Simulation summary

r2SCAN gives neutral antisite manganese on the gallium sublattice (Mn_Ga) in Mn₂FeGa (P4/mmm) (pure-element reservoirs, 32-atom supercell) (remark: doubtful: it relaxed to a cell whose proportions differ from the given one's by over 8%) a defect formation enthalpy ΔHf of 1.33 eV.
TM gives neutral antisite aluminum on the gold sublattice (Al_Au) in Y₃Au₂Al (P4/mmm) (pure-element reservoirs, 24-atom supercell) (remark: doubtful: it includes the strain energy of another functional's geometry) a defect formation enthalpy ΔHf of 0.81 eV.
PET-OMat-S (machine-learned potential) predicts that a neutral tin self-interstitial (Snᵢ) in Hf₃Zr₃MnSn₂ (P31m) (pure-element reservoirs, 27-atom supercell) has a defect formation enthalpy ΔHf of 3.57 eV.
r2SCAN+rVV10 gives a neutral missing indium atom (v_In) (site 2 of 4) in CaY₂In₉ (P4/mmm) (pure-element reservoirs, 24-atom supercell) (remark: doubtful) a defect formation enthalpy ΔHf of 1.20 eV.
PBEsol gives neutral antisite silver on the tin sublattice (Ag_Sn) in Ag₄SnSe₅ (I4/m) (pure-element reservoirs, 40-atom supercell) a defect formation enthalpy ΔHf of 1.15 eV.
r2SCAN+D3(BJ)-ATM predicts that a neutral helium interstitial defect (Heᵢ) in Sc₅CuS₈ (F-43m) (pure-element reservoirs, 28-atom supercell) has a defect formation enthalpy ΔHf of 0.49 eV.
HSE06 predicts that a neutral Ge-on-Te antisite in Cu2CdGeS2Te2 (Fmm2) (32-atom cell, from the pure elements) (remark: doubtful: it includes the strain energy of another functional's geometry) has a defect formation enthalpy ΔHf of 1.76 eV.
r2SCAN+SOC predicts that a neutral missing lead atom (v_Pb) (site 1 of 4) in Pb₃SSe₂ (P-1) (pure-element reservoirs, 24-atom supercell) (remark: doubtful: it includes the strain energy of another functional's geometry) has a defect formation enthalpy ΔHf of 2.20 eV.
PBEsol gives neutral antisite gallium on the silver sublattice (Ga_Ag) in Sc₄Au₂AgGa (R-3m) (pure-element reservoirs, 32-atom supercell) a defect formation enthalpy ΔHf of -0.58 eV.
PBEsol predicts that a neutral missing vanadium atom (Va_V) in Ta₂Nb₃VC₃ (P3m1) (pure-element reservoirs, 36-atom supercell) has a defect formation enthalpy ΔHf of 4.72 eV.
PBEsol predicts that a neutral missing palladium atom (v_Pd) (site 3 of 5) in PtPd₁₂Sn₃ (P4/mmm) (pure-element reservoirs, 32-atom supercell) has a defect formation enthalpy ΔHf of 1.24 eV.
r2SCAN+rVV10 predicts that a neutral missing vanadium atom (Va_V) in Ta₅VCN₅ (P3m1) (pure-element reservoirs, 48-atom supercell) has a defect formation enthalpy ΔHf of 4.10 eV.
r2SCAN gives a neutral hydrogen interstitial defect (Hᵢ) in In₃Te (R-3m) (pure-element reservoirs, 28-atom supercell) a defect formation enthalpy ΔHf of 1.01 eV.
vdW-DF-cx predicts that a neutral sulfur self-interstitial (Sᵢ) in Sb₆S₂Te₇ (P-1) (pure-element reservoirs, 30-atom supercell) (remark: doubtful: it includes the strain energy of another functional's geometry) has a defect formation enthalpy ΔHf of 0.29 eV.
MACE-MPA-0 (machine-learned potential) gives a neutral missing zirconium atom (v_Zr) in ZrCo₅ (F-43m) (24-atom supercell, Co-rich conditions) a defect formation enthalpy ΔHf of 3.76 eV.
r2SCAN+rVV10 gives a neutral Ni vacancy (next to 2 Fe, 8 Ni and 2 Pt) in FePtPdNi5 (Pmmm) (32-atom cell, from the pure elements) a defect formation enthalpy ΔHf of 1.89 eV.
PET-OMat-S (machine-learned potential) predicts that a neutral Nb-on-Zr antisite in ZrNbMo (Imma) (36-atom cell, from the pure elements) has a defect formation enthalpy ΔHf of 0.42 eV.
PBEsol gives a neutral Mg vacancy in Mg2ZrO4 (Fd-3m) (28-atom cell, from the pure elements) a defect formation enthalpy ΔHf of 9.24 eV.
SCAN+rVV10 gives a neutral missing indium atom (v_In) in ZrPtIn (F-43m) (pure-element reservoirs, 24-atom supercell) (remark: doubtful: it includes the strain energy of another functional's geometry) a defect formation enthalpy ΔHf of 3.04 eV.
HSE06 predicts that neutral antisite silver on the copper sublattice (Ag_Cu) (8-fold site) in AgCu₂Al (P4mm) (pure-element reservoirs, 32-atom supercell) (remark: doubtful: it includes the strain energy of another functional's geometry) has a defect formation enthalpy ΔHf of 0.59 eV.
PET-OMat-S (machine-learned potential) predicts that a neutral carbon interstitial defect (Cᵢ) in Mn₆N (C2/m) (28-atom supercell, Mn-rich conditions) has a defect formation enthalpy ΔHf of -0.14 eV.
r2SCAN gives a neutral missing titanium atom (v_Ti) in Hf₅TiN₆ (P-6m2) (pure-element reservoirs, 48-atom supercell) (remark: doubtful) a defect formation enthalpy ΔHf of 4.13 eV.
revTPSS gives neutral antisite germanium on the phosphorus sublattice (Ge_P) in NaGeP (P6₃mc) (pure-element reservoirs, 24-atom supercell) (remark: doubtful: it includes the strain energy of another functional's geometry) a defect formation enthalpy ΔHf of 1.17 eV.
WC predicts that a neutral carbon interstitial defect (Cᵢ) in Ti₂ZnAl (P4/mmm) (pure-element reservoirs, 32-atom supercell) (remark: doubtful: it includes the strain energy of another functional's geometry) has a defect formation enthalpy ΔHf of -0.71 eV.
vdW-DF predicts that neutral antisite palladium on the indium sublattice (Pd_In) in MnPd₆In (P4/mmm) (pure-element reservoirs, 32-atom supercell) (remark: doubtful: it includes the strain energy of another functional's geometry) has a defect formation enthalpy ΔHf of 1.03 eV.
r2SCAN predicts that a neutral tellurium self-interstitial (Teᵢ) in ordered BeZnS₁.₆Te₀.₄ (Cm) (pure-element reservoirs, 40-atom supercell) has a defect formation enthalpy ΔHf of 4.54 eV.
MS-B86bl predicts that a neutral missing zirconium atom (v_Zr) in ZrTi₂O₆ (C2) (pure-element reservoirs, 36-atom supercell) (remark: doubtful: it includes the strain energy of another functional's geometry) has a defect formation enthalpy ΔHf of 15.05 eV.
PBEsol gives a neutral hydrogen interstitial defect (Hᵢ) in Hf₃Co₂Ni₂Si₅ (Pmm2) (pure-element reservoirs, 24-atom supercell) a defect formation enthalpy ΔHf of 0.01 eV.
r2SCAN-L predicts that a neutral missing silicon atom (v_Si) (9-fold site) in YRh₆Si₄ (P-6m2) (pure-element reservoirs, 33-atom supercell) (remark: doubtful: it includes the strain energy of another functional's geometry) has a defect formation enthalpy ΔHf of 3.80 eV.
PBEsol predicts that a neutral missing vanadium atom (Va_V) (next to 4 Ru and 4 V) in V₃Ru (Fm-3m) (32-atom supercell, Ru-rich conditions) has a defect formation enthalpy ΔHf of 3.23 eV.
PET-MAD-S 1.6 (machine-learned potential) gives a neutral missing zirconium atom (v_Zr) (13-fold site) in Zr₄PdAg (P4/mmm) (pure-element reservoirs, 24-atom supercell) a defect formation enthalpy ΔHf of 2.76 eV.
r2SCAN gives neutral antisite titanium on the cobalt sublattice (Ti_Co) (site 4 of 4) in TiTa₂NbCo₈ (Pmm2) (pure-element reservoirs, 24-atom supercell) (remark: doubtful) a defect formation enthalpy ΔHf of -0.05 eV.